{"formula": "AlSb doped to 10^18.9 cm⁻³ with zinc and grown at 525 °C in 10^−2.5 bar of hydrogen with the anion chemical potential a fraction 0.5 of the way from the anion-poor to the anion-rich limit", "xc": "HSE (33% exact exchange) defect energies in mass action", "log10 of the holes per cm³": 18.90, "log10 of the compensating charge per cm³": 13.86, "log10 of the solubility per cm³": 19.44, "supersaturation [eV]": -0.177}
{"formula": "SiC (polytype 4H, dopant Al, dopant concentration 10^17/cm³, growth temp. 1300 °C, anion share 0.8)", "xc": "VASP (PBEsol with hybrid band edges)", "log10 of the holes per cm³": 15.26, "log10 of the solubility per cm³": 18.73, "supersaturation [eV]": -1.03}